First-principles data

Within rev-vdW-DF2, SbAs$_3$Se$_6$ (P2$_1$/m) (-1.6% uniaxial strain along [100]) is found to have a hole eff. mass (directional harmonic avg.) of 0.476 mₑ, a total energy per atom referenced to zero strain of 0.733 meV atom⁻¹ and a stress along the uniaxial loading direction (positive for tension) of -0.559 GPa.

Within DFT (PBEsol), Cu$_6$IrNi (P4/mmm) (+1% biaxial strain in the (001) plane) is found to have a near-Fermi-level density of states (DOS, window half-width ≈ 0.2 eV) of 0.710 states/eV per atom, a total energy per atom referenced to zero strain of 0.306 meV atom⁻¹ and an average in-plane normal stress (+ tensile, − compressive) of 0.628 GPa.

TaHf$_4$Se$_8$Te$_2$ (P3m1) was studied in DFT-LDA (remark: doubtful: it includes the strain energy of another functional's geometry), where its formation enthalpy equals -1.08 eV per atom.

Within DFT (PBEsol), CdAuKS$_2$ (P2/c) (+0.5% uniaxial strain along [100]) is found to have a volume of 25.4 Å³ per atom.